DFT results

LaFeN₂ (P3₁21, no. 152) was studied in r²SCAN, where its electron DOS mass equals 2.74 m0, its electron effective mass in the lightest direction equals 2.33 m0, its heaviest principal electron mass equals 6.53 m0, its splitting between the lowest and next conduction bands at the conduction band minimum equals 0.15 eV, its hole density-of-states effective mass equals 7.83 m0 and its lowest hole effective mass in any crystal direction equals 3.85 m0.
tetragonal BiOI (P4/nmm, no. 129) was studied in r2SCAN+D4, where its electron DOS mass equals 0.82 m0, its minimum interband spacing to the next-higher band over near-edge electron states equals 0.62 eV, its electron effective mass in the lightest direction equals 0.21 m0, its heaviest principal electron mass equals 31.12 m0, its splitting between the lowest and next conduction bands at the conduction band minimum equals 0.73 eV and its hole density-of-states effective mass equals 3.90 m0.
Within r2SCAN+rVV10, CaLu2Po4 (P2/m) is found to have an electron DOS mass of 0.55 m0, an electron effective mass in the lightest direction of 0.22 m0, a heaviest principal electron mass of 2.59 m0, a splitting between the lowest and next conduction bands at the conduction band minimum of 1.35 eV, a hole density-of-states effective mass of 0.48 m0 and a lowest hole effective mass in any crystal direction of 0.26 m0.
Within r2SCAN+rVV10, LiSrSb (Pnma, no. 62) is found to have an electron DOS mass of 0.62 m0, an electron effective mass in the lightest direction of 0.20 m0, a heaviest principal electron mass of 1.24 m0, a splitting between the lowest and next conduction bands at the conduction band minimum of 0.56 eV, a hole density-of-states effective mass of 0.41 m0 and a lowest hole effective mass in any crystal direction of 0.18 m0.
Within r2SCAN+rVV10, chalcopyrite CuFeS₂ is found to have an electron DOS mass of 1.80 m0, an electron effective mass in the lightest direction of 1.27 m0, a heaviest principal electron mass of 1.78 m0, a splitting between the lowest and next conduction bands at the conduction band minimum of 0.28 eV, a hole density-of-states effective mass of 1.85 m0 and a lowest hole effective mass in any crystal direction of 0.79 m0.
WS4 (Cm) was studied in r2SCAN+D4, where its electron DOS mass equals 1.67 m0, its minimum interband spacing to the next-higher band over near-edge electron states equals 0.01 eV, its electron effective mass in the lightest direction equals 0.32 m0, its heaviest principal electron mass equals 4.48 m0, its splitting between the lowest and next conduction bands at the conduction band minimum equals 0.01 eV and its hole density-of-states effective mass equals 1.63 m0.
CuZnSn₃P₅ (P2₁, no. 4) was studied in r2SCAN+rVV10, where its electron DOS mass equals 0.80 m0, its electron effective mass in the lightest direction equals 0.29 m0, its heaviest principal electron mass equals 0.35 m0, its splitting between the lowest and next conduction bands at the conduction band minimum equals 0.00 eV, its hole density-of-states effective mass equals 0.57 m0 and its lowest hole effective mass in any crystal direction equals 0.24 m0.
Al5SbAs4 (Imm2) was studied in r2SCAN+rVV10, where its electron DOS mass equals 0.44 m0, its electron effective mass in the lightest direction equals 0.26 m0, its heaviest principal electron mass equals 0.65 m0, its splitting between the lowest and next conduction bands at the conduction band minimum equals 0.78 eV, its hole density-of-states effective mass equals 0.90 m0 and its lowest hole effective mass in any crystal direction equals 0.14 m0.
Within r2SCAN+D4, HfSeS2 (Pm) is found to have an electron DOS mass of 1.13 m0, a minimum interband spacing to the next-higher band over near-edge electron states of 0.78 eV, an electron effective mass in the lightest direction of 0.10 m0, a heaviest principal electron mass of 10.03 m0, a splitting between the lowest and next conduction bands at the conduction band minimum of 0.89 eV and a hole density-of-states effective mass of 3.94 m0.
BaPbS₂ (Pm, no. 6) was studied in r2SCAN+rVV10, where its electron DOS mass equals 0.34 m0, its electron effective mass in the lightest direction equals 0.21 m0, its heaviest principal electron mass equals 0.83 m0, its splitting between the lowest and next conduction bands at the conduction band minimum equals 0.70 eV, its hole density-of-states effective mass equals 0.42 m0 and its lowest hole effective mass in any crystal direction equals 0.35 m0.
Sr₂CaMgSn₂ (P4̄m2, no. 115) was studied in r2SCAN+rVV10, where its electron DOS mass equals 1.37 m0, its electron effective mass in the lightest direction equals 0.47 m0, its heaviest principal electron mass equals 0.75 m0, its splitting between the lowest and next conduction bands at the conduction band minimum equals 0.39 eV, its hole density-of-states effective mass equals 1.57 m0 and its lowest hole effective mass in any crystal direction equals 0.28 m0.
Within r2SCAN+rVV10, InSe (C2/m, no. 12) is found to have an electron DOS mass of 0.19 m0, an electron effective mass in the lightest direction of 0.16 m0, a heaviest principal electron mass of 0.28 m0, a splitting between the lowest and next conduction bands at the conduction band minimum of 0.69 eV, a hole density-of-states effective mass of 1.51 m0 and a lowest hole effective mass in any crystal direction of 0.38 m0. Measurements on InSe (hexagonal) find a hole mass of 0.5 m_e (in the basal plane). Measurements on InSe (phase not stated) find an electron mass of 0.143 m_e.
Within r2SCAN+D4, Sb₃AsO₂S₄ (P1, no. 1) is found to have an electron DOS mass of 0.88 m0, a minimum interband spacing to the next-higher band over near-edge electron states of 0.80 eV, an electron effective mass in the lightest direction of 0.19 m0, a heaviest principal electron mass of 4.06 m0, a splitting between the lowest and next conduction bands at the conduction band minimum of 0.91 eV and a hole density-of-states effective mass of 1.50 m0.
Within r2SCAN+rVV10, PbHgO₂ (Pnma, no. 62) is found to have an electron DOS mass of 3.33 m0, an electron effective mass in the lightest direction of 0.81 m0, a heaviest principal electron mass of 1.26 m0, a splitting between the lowest and next conduction bands at the conduction band minimum of 0.19 eV, a hole density-of-states effective mass of 4.89 m0 and a lowest hole effective mass in any crystal direction of 1.30 m0.
GeMoO₄ (I4₁/a, no. 88) was studied in r²SCAN, where its electron DOS mass equals 4.81 m0, its electron effective mass in the lightest direction equals 0.65 m0, its heaviest principal electron mass equals 15.9 m0, its splitting between the lowest and next conduction bands at the conduction band minimum equals 0.70 eV, its hole density-of-states effective mass equals 3.71 m0 and its lowest hole effective mass in any crystal direction equals 0.88 m0.
Within r²SCAN, LiZnSbO₄ (Imma, no. 74) is found to have an electron DOS mass of 0.32 m0, an electron effective mass in the lightest direction of 0.31 m0, a heaviest principal electron mass of 0.33 m0, a splitting between the lowest and next conduction bands at the conduction band minimum of 2.38 eV, a hole density-of-states effective mass of 8.85 m0 and a lowest hole effective mass in any crystal direction of 1.08 m0.
CaPbS₂ (I4₁/amd, no. 141) was studied in r²SCAN, where its electron DOS mass equals 0.89 m0, its electron effective mass in the lightest direction equals 0.20 m0, its heaviest principal electron mass equals 1.15 m0, its splitting between the lowest and next conduction bands at the conduction band minimum equals 0.00 eV, its hole density-of-states effective mass equals 1.72 m0 and its lowest hole effective mass in any crystal direction equals 0.19 m0.
3R-MoTe₂ was studied in r2SCAN+D4, where its electron DOS mass equals 2.75 m0, its minimum interband spacing to the next-higher band over near-edge electron states equals 0.57 eV, its electron effective mass in the lightest direction equals 0.65 m0, its heaviest principal electron mass equals 0.86 m0, its splitting between the lowest and next conduction bands at the conduction band minimum equals 0.71 eV and its hole density-of-states effective mass equals 1.43 m0.
Within r2SCAN+rVV10, Tl4V2O7 (R-3m) is found to have an electron DOS mass of 3.93 m0, an electron effective mass in the lightest direction of 0.84 m0, a heaviest principal electron mass of 25.25 m0, a splitting between the lowest and next conduction bands at the conduction band minimum of 0.39 eV, a hole density-of-states effective mass of 0.60 m0 and a lowest hole effective mass in any crystal direction of 0.44 m0.
Within r2SCAN+rVV10, InSbSe (P3m1, no. 156) is found to have an electron DOS mass of 0.07 m0, an electron effective mass in the lightest direction of 0.03 m0, a heaviest principal electron mass of 0.13 m0, a splitting between the lowest and next conduction bands at the conduction band minimum of 1.42 eV, a hole density-of-states effective mass of 0.51 m0 and a lowest hole effective mass in any crystal direction of 0.05 m0.
Within r²SCAN, orthorhombic BeSiN₂ (Pna2₁, no. 33) is found to have an electron DOS mass of 0.78 m0, an electron effective mass in the lightest direction of 0.36 m0, a heaviest principal electron mass of 0.60 m0, a splitting between the lowest and next conduction bands at the conduction band minimum of 0.62 eV, a hole density-of-states effective mass of 2.46 m0 and a lowest hole effective mass in any crystal direction of 1.00 m0.
inverse spinel NiAl₂O₄ (Imma, no. 74) was studied in r2SCAN+U, where its electron DOS mass equals 4.54 m0, its minimum interband spacing to the next-higher band over near-edge electron states equals 0.04 eV, its electron effective mass in the lightest direction equals 2.95 m0, its heaviest principal electron mass equals 11.9 m0, its splitting between the lowest and next conduction bands at the conduction band minimum equals 0.17 eV and its hole density-of-states effective mass equals 4.13 m0.
Within r2SCAN+rVV10, Mg₅SiSb₂ (R3̄m, no. 166) is found to have an electron DOS mass of 0.54 m0, an electron effective mass in the lightest direction of 0.22 m0, a heaviest principal electron mass of 0.26 m0, a splitting between the lowest and next conduction bands at the conduction band minimum of 0.23 eV, a hole density-of-states effective mass of 0.51 m0 and a lowest hole effective mass in any crystal direction of 0.13 m0.
Li₂PbO₃ (C2/c, no. 15) was studied in r²SCAN, where its electron DOS mass equals 0.37 m0, its electron effective mass in the lightest direction equals 0.33 m0, its heaviest principal electron mass equals 0.43 m0, its splitting between the lowest and next conduction bands at the conduction band minimum equals 3.75 eV, its hole density-of-states effective mass equals 3.84 m0 and its lowest hole effective mass in any crystal direction equals 1.05 m0.